First-principles data

The reaction O-[C6H11]* + MoO2Cl2 → O-MoOCl2(O[C6H11])* at a full inhibitor layer of 3-hexyne (bound by hexyne + H* → C6H11*; 2.7 per nm²), less one molecule per cell, on amorphous WO₃ with 4.1 OH/nm² (model of the native oxide on W) (surface cell area 1.46 nm², p = 10 Pa) was studied in transition-state theory on optB88-vdW//r2SCAN+rVV10 (remark: not checked against measurements; one patch of a glass that a learned potential made; with estimated vibrations), where its log10 of the rate constant of the reaction from the adsorbed state in s⁻¹ (400 °C) equals -3.2. The reaction [C4H9S]* + MoO2Cl2 → Cl* + [C4H9S]MoO2Cl at a full inhibitor layer of butanethiol (bound by BuSH + NH2* → C4H9S* + NH3; 3.4 per nm²), less one molecule per cell, on Si(100)(2×1) saturated with one NH₂/H pair per dimer (all NH₂ on one side of the row) (surface cell area 1.18 nm², p = 10 Pa) was studied in transition-state theory on optB88-vdW//r2SCAN+rVV10 (remark: not checked against measurements; with estimated vibrations), where its log10 of the rate constant of the reaction from the adsorbed state in s⁻¹ (400 °C) equals 1.1. Within transition-state theory on rev-vdW-DF2//r2SCAN+rVV10, the reaction F* + Hf(NEtMe)4 → NEtMe* + HfF(NEtMe)3 (Hf(NEtMe)4 = tetrakis(ethylmethylamido)hafnium) on amorphous Al2O3 with 7.2 F per nm² (2.22 nm² cell, gas at 10 Pa) (remark: this method missed its lab check on sticking probabilities; a lower path may exist; includes a rearrangement of the surface; one patch of a glass that a learned potential made; the saddle may be that of another motion; the slab has a lower form; with estimated vibrations) is found to have a log10 of the rate constant of the reaction from the adsorbed state in s⁻¹ (250 °C) of -11.6. Within transition-state theory on HSE06-D3(BJ)//r2SCAN+rVV10, the reaction O-H* + Si(nBu)(OH)3 → O-Si(nBu)(OH)2* + H2O (Si(nBu)(OH)3 = butyltrihydroxysilane) on methylated amorphous SiO2 (a model of SiOCH), with 2.8 Si-CH3 and 1.4 OH per nm² (1.45 nm² cell, gas at 10 Pa) (remark: r2SCAN+rVV10 missed its lab check on sticking probabilities; one patch of a glass that a learned potential made; the slab may have a lower form) is found to have a log10 of the rate constant of the reaction from the adsorbed state in s⁻¹ (250 °C) of -2.4. Within transition-state theory on optB88-vdW//r2SCAN+rVV10, the reaction [C4H9S]* + HfI4 → I* + [C4H9S]HfI3 at a full inhibitor layer of butanethiol (bound by BuSH → C4H9S* + ½ H2; 6.1 per nm²), less one molecule per cell, on bare Cu(111) (1.48 nm² cell, gas at 10 Pa) (remark: not checked against measurements; from a constrained structure, not a true saddle; with estimated vibrations) is found to have a log10 of the rate constant of the reaction from the adsorbed state in s⁻¹ (250 °C) of -3.6 and a log10 of the reaction probability per collision (250 °C) of -14.6. Within transition-state theory on optB88-vdW//r2SCAN+rVV10, the reaction Hf(NMe2)4 → Hf(NMe2)3* + NMe2* (Hf(NMe2)4 = tetrakis(dimethylamido)hafnium) at a full inhibitor layer of (dimethylamino)trimethylsilane (bound by SiMe3(NMe2) + H* → SiC3H9* + C2H7N; 2.8 per nm²), less one molecule per cell, on hydroxylated wurtzite ZnO(0001) (5.6 bridging OH/nm²) (surface cell area 1.44 nm², p = 10 Pa) (remark: not checked against measurements; a lower path may exist; a surface atom is drawn up, over an unknown barrier; from a constrained structure, not a true saddle; the polar slab has an unscreened field; the top may be a constrained point on the way into the layer; with estimated vibrations) is found to have a log10 of the rate constant of the reaction from the adsorbed state in s⁻¹ (250 °C) of -0.7. Within transition-state theory on rev-vdW-DF2//r2SCAN+rVV10, the reaction HfCl4 → HfCl4* (between the inhibitors) at a full inhibitor layer of pinacolborane (bound by HBpin + H* → BC6H12O2* + H2; 3.3 per nm²), less one molecule per cell, on amorphous HfO2 with 6.7 OH per nm² (1.19 nm² cell, gas at 10 Pa) (remark: not checked against measurements; from a constrained structure, not a true saddle; one patch of a glass that a learned potential made; the top may be a constrained point on the way into the layer; with estimated vibrations) is found to have a log10 of the rate constant of the reaction from the adsorbed state in s⁻¹ (250 °C) of 10.1. The reaction [C5H4N]* + MoO2Cl2 → Cl* + [C5H4N]MoO2Cl* at a full inhibitor layer of pyridine (bound by pyridine → C5H4N* + ½ H2; 5.2 per nm²) on uncovered cubic TaN(100) in a distorted form (surface cell area 1.54 nm², p = 10 Pa) was studied in transition-state theory on optB88-vdW//r2SCAN+rVV10 (remark: not checked against measurements; a higher saddle may lie on the way; from a constrained structure, not a true saddle; its electronic state is in doubt; the adsorbed precursor is ionized, so this holds only at about one per cell; the ideal slab's distortion is peculiar to this cell; the reference layer relaxed to a lower form; the top is only an upper limit; the top may be a constrained point on the way into the layer; with estimated vibrations), where its log10 of the rate constant of the reaction from the adsorbed state in s⁻¹ (400 °C) equals -16.4.